Within r2SCAN+rVV10, the 8-cation-layer unsupported (010) slab of polar Pmn2_1 HfO2 (indices defined for lattice constants 3.4, 5.1, 3.8 Å, nothing adsorbed) (remark: not checked against measurements; it may have no barrier to the lower form; only metastable) is found to have a spacing between cation layers 1 and 2 (counted from the surface, mean of both faces) of 2.458 Å, a spacing between cation layers 2 and 3 (counted from the surface, mean of both faces) of 2.766 Å, a spacing between cation layers 3 and 4 (counted from the surface, mean of both faces) of 2.441 Å and a spacing between cation layers 4 and 5 (counted from the surface, mean of both faces) of 2.700 Å. Within r2SCAN + harmonic transition-state theory, a Si dangling bond (backed by two Si and one O) near the interface of SiO2 on Si(001) (model 3) (0.7 Å into the Si from interface 2, total charge 0, reaction: Si• + H2O → Si-OH + H) (remark: one path at one site in one model; the released atom ends up bonded, not free; an end point may not be fully relaxed; only H's modes are counted, with one too many at the saddle; no tunnelling; not checked against measurements) is found to have a kinetic isotope effect on the reverse rate, hydrogen over deuterium (at 125 °C) of 0.4 and a kinetic isotope effect on the reverse rate, hydrogen over deuterium (at 400 °C) of 0.6. An O atom (bonded to 2 Ga and 1 Zn; 3.68 Å from the defect) at interstitial H (charge -1; as H on metal; nearest metals Ga at 1.6 Å, In at 2.5 Å, Zn at 3.3 Å, Zn at 3.3 Å and In at 3.3 Å) in amorphous In-Ga-Zn oxide (In:Ga:Zn = 2:2:1) was studied in DFT-r2SCAN (remark: not checked against measurements; a learned potential made the glass; usually not the lowest form at this charge; without the cell's charged background, about 0.2 eV higher per unit of positive charge; with the core hole its sign may differ), where its initial-state O 1s binding-energy shift (relative to its element's mean in the defect-free film) equals -0.06 eV and its initial-state O 1s binding-energy shift (relative to the same atom without the defect) equals 0.04 eV. Within DFT-HSE06, isolated nitrogen adatom on an unsupported 2H-MoS2 monolayer (remark: the same atoms are lower as another defect; not checked against measurements) is found to have a formation energy when neutral (from N2 gas) of 4.04 eV. The etch step *ReCl3 + *Cl → ReCl4(g) (the Re is an adatom, and takes Cl from the terrace) on Re(0001) with 1.0 Cl per nm² on its terrace (1.05 nm² cell) was studied in r2SCAN+rVV10 (remark: not checked against measurements; a higher saddle may lie on the way), where its activation barrier equals 0.81 eV and its reverse barrier (from the adsorbed products) equals 0.22 eV. Mn incorporated on the Ga sublattice in GaN (defect conc. 1E20/cm³, zero charge, 4 unpaired e⁻) was studied in HSE06 (partly with r2SCAN force constants) + T-matrix and Boltzmann transport (remark: the same calculation in r2SCAN missed its lab check; leaves out scattering by the defect's spin or reorientation; from a small supercell, whose images affect the defect strongly), where its lattice thermal conductivity at 300 K (perpendicular to c) equals 101 W/(m K) and its lattice thermal conductivity at 300 K (along c) equals 89.3 W/(m K). an unsaturated bond on a Ga atom bonded to three N atoms, close to the interface of Al2O3 on Al0.25Ga0.75N(0001) (Al0.25Ga0.75N side, 0.8 Å from interface 1 (Ga-polar (0001) Al0.25Ga0.75N/Al2O3), E_F = 0 at the VBM of Al0.25Ga0.75N, molecular H2 reservoir) was studied in DFT-r2SCAN (remark: one site in one model; not checked against measurements), where its formation energy from the H-passivated site (charge +1) equals -1.38 eV, its formation energy from the H-passivated site (charge 0) equals 0.93 eV and its formation energy from the H-passivated site (charge -1) equals 3.74 eV. The initial uptake of (ethylcyclopentadienyl)(pyrrolyl)ruthenium with no inhibitor on bare Ru(0001) vs. monoclinic ZrO2(-111) hydroxylated to 4.5 nm⁻² bridging OH (partial pressure of the precursor: 10 Pa) was studied in transition-state theory on optB88-vdW//r2SCAN+rVV10 (no better than guessing on published processes) (remark: r2SCAN+rVV10 missed its lab check on sticking probabilities; first steps on ideal surfaces, not a film's selectivity; the limits are for a further step that takes 1 s or no time; this approach missed its lab check on selectivity; uptake on Ru(0001) may be too high; uptake on ZrO2 is rough), where its lower limit of log10 of the uptake rate on Ru(0001) over that on ZrO2 (250 °C) equals 0.0 and its upper limit of log10 of the uptake rate on Ru(0001) over that on ZrO2 (250 °C) equals 2.8. Within harmonic transition-state theory on rev-vdW-DF2, CH3CH* dissociation into CH3* and CH* on Co(0001) (remark: this method missed its lab check on barriers) is found to have a log10 of the forward rate constant in s⁻¹ (200 °C) of 2.7, a log10 of the forward rate constant in s⁻¹ (300 °C) of 4.5, a log10 of the forward rate constant in s⁻¹ (400 °C) of 5.8 and a log10 of the backward rate constant in s⁻¹ (300 °C, per site at unit coverages) of 2.8. Within HISS, N on O's site in amorphous In-Ga-Zn oxide (In:Ga:Zn = 10:1:1) (at an O site originally bonded to Zn at 1.97 Å, In at 2.13 Å, Ga at 2.15 Å, In at 2.21 Å) (remark: a learned potential made the glass; not checked against measurements, and a related check on crystals missed; one site in one model) is found to have a reaction energy of filling the O vacancy (negative if favourable) (from ½N2, charge +2 when empty and -1 when filled, Fermi level at the conduction band minimum) of 1.03 eV. the gas-phase reaction Al(tBu)3 → AlH(tBu)2 + Me2C=CH2 was studied in CCSD(T)//PBE0-D3(BJ) (remark: not checked against measurements), where its reaction enthalpy at 298 K equals 80.3 kJ/mol. Within HSE06-D3(BJ)//r2SCAN+rVV10, the reaction SiH3* + H* → SiH2* + H2(g) (elimination from an adsorbed fragment; the group's H leaves with the other site's H) at the two atoms of one dimer (Si-SiH3 and Si-H) on otherwise H-passivated Si(001)-2×1 surface (2.36 nm² surface cell) (remark: not checked against measurements; the path's product lies well above the lowest) is found to have a reaction energy (to the separated products) of 2.71 eV, a reaction energy (to the adsorbed products, before desorption) of 2.67 eV and a desorption energy of the gaseous product of 0.05 eV. Cl_i defect in amorphous In-Ga-Zn oxide, cation ratio In:Ga:Zn = 1:1:4 (site with chloride when q = -1, Cl–Zn bond lengths 2.31 and 2.71 Å, n-type limit with E_F at the CBM, vs. 1/2 Cl2) was studied in HSE06 (relaxed in HSE06) (remark: a learned potential made the glass; not checked against measurements; one site in one model), where its formation energy (charge -1) equals -1.37 eV. Within DFT-r2SCAN, a substitutional chlorine impurity (Cl_O) in an amorphous oxide of In and Ga in the atomic ratio 1:1 (O site originally coordinated by Ga (1.83 Å) and two In (2.09, 2.10 Å), E_F at the CBM, referenced to ½Cl2 and ½O2) (remark: a learned potential made the glass; not checked against measurements; one site in one model; the ion has left its site, so it's more like an interstitial near a neutral vacancy) is found to have a formation energy (charge -1) of 3.06 eV. Within HISS + transition-state theory with a kT/h prefactor, an O vacancy near the interface of SiO2 on the polar faces of 4H-SiC (0.4 Å into the amorphous SiO2 from interface 2, the C face, (000-1), of 4H-SiC against SiO2, total charge +1, reaction: among the atoms of Si-H-C, a step that breaks C-H and forms C-Si and O-H) (remark: one path at one site in one model; a more direct path may be much lower; the products have a lower arrangement; not checked against measurements) is found to have a log10 of the zero-point-corrected reverse rate per second (at 125 °C) of 8.7 and a log10 of the zero-point-corrected reverse rate per second (at 400 °C) of 10.7. Within LAK on r2SCAN geometries, an O atom (bonded to 2 In and 1 Ga; 3.30 Å from the defect) at an O vacancy (charge 0; the missing O was bonded to 3 In and 1 Zn; nearest metals In at 1.8 Å, In at 2.0 Å, Zn at 2.1 Å, In at 2.6 Å and Ga at 3.3 Å) in amorphous In-Ga-Zn oxide (In:Ga:Zn = 2:1:1) (remark: such values missed their lab check; a learned potential made the glass) is found to have a quadrupole coupling C_Q of ¹⁷O of 5.04 MHz. An O atom (bonded to 2 In and 1 Ga; to 1 In, 1 Ga and 1 Zn without the defect; 2.47 Å from the defect) at interstitial H (charge -1; as a hydroxyl; nearest metals In at 2.6 Å, Ga at 2.6 Å, In at 2.6 Å, Ga at 2.9 Å and Ga at 3.3 Å) in a-InGaZnO (In:Ga:Zn = 1:2:1) was studied in LAK on r2SCAN geometries (remark: such values missed their lab check; a learned potential made the glass; metals trap two of the electrons, and in HSE06 such forms are almost never as stable as charge +1; includes a lasting rearrangement of the glass), where its quadrupole coupling C_Q of ¹⁷O equals -3.17 MHz. Within r2SCAN+rVV10, one Xe atom in hydrogenated a-SiCN containing 21 atom % H (Si46N32C26H28 supercell) (guest stationary in the most stable position of one cell, its centre 2.35 Å from the nearest atom of the empty glass, nearest guest–host pair Xe–H at 2.47 Å) (remark: the glass is a bond-switching model; bonds of the glass change; counted from a lower form of the glass) is found to have a harmonic wavenumber of the guest with the glass held still (highest mode) of 90 cm-1, a harmonic wavenumber of the guest with the glass held still (2nd highest mode) of 50 cm-1 and a harmonic wavenumber of the guest with the glass held still (3rd highest mode) of 40 cm-1. the tetragonal (P42/nmc) phase of ZrO2 doped with Be on 3.12% of cation sites, with 1.56% of the O sites vacant for charge compensation (+2% biaxial strain relative to the polar phase's (001) plane, lowest-energy orientation for this phase, one Zr31BeO63 SQS cell) was studied in r2SCAN+rVV10 (remark: the tetragonal cell is distorted, and is tetragonal only on average), where its mean Bader charge of Be equals 1.76 e, its mean Bader charge of Zr equals 2.68 e and its mean Bader charge of O equals -1.35 e. Within LAK on r2SCAN geometries, an O atom (bonded to 1 In and 3 Zn; 2.95 Å from the defect) at an O vacancy holding one H (charge -1; as H on metal; the missing O was bonded to 1 In, 1 Ga and 2 Zn; nearest metals Ga at 1.9 Å, In at 2.2 Å, Zn at 2.2 Å, Zn at 2.7 Å and Zn at 3.6 Å) in a-InGaZnO4 (cooling rate 270 K/ps) (remark: such values missed their lab check; a learned potential made the glass; it may ionize in a larger cell; metals trap two of the electrons, and in HSE06 such forms are almost never as stable as charge +1) is found to have a quadrupole coupling C_Q of ¹⁷O of 1.23 MHz. The removal of one surface atom as Cu(g) on bare Cu(110) following hydrogen adsorption, 22.3 × 10¹⁴ cm⁻² H added (0.72 nm² surface cell) was studied in rev-vdW-DF2//r2SCAN+rVV10 (remark: not checked against measurements; an upper bound), where its removal energy (at the easiest site found, with any ligands taken from the surface) equals 3.86 eV. Within DFT-PBEsol, Ca3Al2Ge2 (Immm, orthorhombic) (r²SCAN geometry, a < b < c setting) is found to have a ballistic conductance per area (across the (001) plane) of 0.0662 ×10¹⁵ S/m², a ballistic conductance per area (across the (100) plane) of 0.265 ×10¹⁵ S/m², a ballistic conductance per area (across the (010) plane) of 0.214 ×10¹⁵ S/m², a ballistic conductance per area (across the (110) plane) of 0.257 ×10¹⁵ S/m², a ballistic conductance per area (across the (101) plane) of 0.259 ×10¹⁵ S/m² and a ballistic conductance per area (across the (011) plane) of 0.211 ×10¹⁵ S/m². Within transition-state theory on optB88-vdW//r2SCAN+rVV10, WCl5 adsorbed on a full inhibitor layer of acetylacetone (enol) (bound by Hacac + NH2* → C5H7O2* + NH3; 3.4 per nm²) on amorphous Si3N4 with 4.3 NH2 and 4.3 NH per nm² (1.16 nm² cell, gas at 10 Pa) (remark: not checked against measurements; one patch of a glass that a learned potential made; the slab has a lower form; with estimated vibrations) is found to have a log10 of the equilibrium fractional coverage by the intact molecule, ignoring reactions (400 °C) of -1.8. Within PBE0-D3(BJ), gaseous Bi(OiPr)3 is found to have a Bi-O distance (centre to ligand) of 2.052 Å, an intrinsic atomic orbital charge on the central Bi of 1.46 e and a Bader charge on the central Bi of 1.81 e. Within DFT-r2SCAN, N on O's site in amorphous In-Ga oxide (In:Ga = 1:2) (charge 0, with N bonded to Ga at 1.83 Å, In at 2.08 Å, In at 2.17 Å) (remark: a learned potential made the glass) is found to have a Bader charge of that N of -1.11 e. Within ωB97M-V/SMD//B3LYP-D4, the second intermediate in the aqueous cleavage of the Si-N bond of Si(OH)3-NHSiH3 (a cluster model of silicon nitride) by water (helped by ethylenediamine) (3 further explicit waters, etchant at 1 mol/L, associative path; at this point: adduct) is found to have a Si-N Wiberg bond order (bond to the leaving group) of 0.35, an intrinsic atomic orbital charge on the central Si of 1.84 e and an intrinsic atomic orbital charge on the leaving N of -0.93 e. Within ωB97M-V without VV10//ωB97X-D3(BJ), gaseous NHF2 (name: difluoroamine) is found to have a dipole moment of 1.92 D and a mean static electronic polarizability of 2.45 Å³. interstitial H near the interface of monoclinic HfO2(001) on amorphous SiO2 (2.3 Å into the monoclinic HfO2 from interface 2, bonded to 1 O at charge +1, bonded to 2 Hf at charge -1) was studied in HISS (remark: one site in one model; one charge is only metastable; its depth differs with its charge; the same calculation in HSE06 missed its lab check), where its transition level above valence band of monoclinic HfO2 (+1/0) equals 7.20 eV. Within r2SCAN ΔSCF on r2SCAN+rVV10 geometries, a surface Zn atom (bonded to 4 S; 2.0 Å below the surface's top heavy atom; one of 6 alike) of bare zinc-blende ZnS(110) (remark: its lab check passed, but had no case like this; its calibration, in a metal, may not carry over) is found to have a core-level Zn 2p3/2 binding energy (from the vacuum level, calibrated to one measured line) of 1027.29 eV. The reaction O-H* + MgCp2 → O-Mg(C5H5)* + CpH (first ligand exchange) on α-phase Al2O3(0001) surface after hydroxylation, with an areal density of bridging OH of 15.3 nm⁻² (1.37 nm² surface cell) was studied in RPBE//r2SCAN+rVV10 (remark: r2SCAN+rVV10 missed its lab check on barriers; a higher saddle may lie on the way), where its activation barrier (from the adsorbed state) equals 0.49 eV, its transition-state energy (relative to the separated reactants) equals 0.92 eV, its reverse barrier (from an intermediate) equals 0.67 eV and its overall barrier (largest rise from any state to a later one, desorption included) equals 0.92 eV. Within r2SCAN+rVV10, a 6-atom copper nucleus on the clean α-MoO3(010) surface (lowest-energy flat-lying configuration) (remark: may include a change of the surface itself) is found to have a shortest Cu-Cu distance within the cluster of 2.29 Å, a shortest distance to a surface O atom of 1.83 Å, a net Bader charge on the cluster of 2.21 e, a net Hirshfeld spin moment on the cluster of 0.0 μB and an adhesion energy against the free cluster frozen in this shape (positive if bound) of 7.65 eV. loss of a neutral Sn atom from gaseous SnCl⁺ to give Cl⁺ was studied in ωB97M-V//ωB97X-D3(BJ) (remark: not checked against measurements; an atom's spin-orbit lowering may be too small), where its dissociation energy at 0 K equals 9.71 eV.